rhombohedral MgIn2SnO6 (R3, no. 146), temperature: 300, bands: hse06, carriers: electrons, doping: 19 | perturbation theory (r2SCAN) | ε_inf specified in the AMSET settings 4.0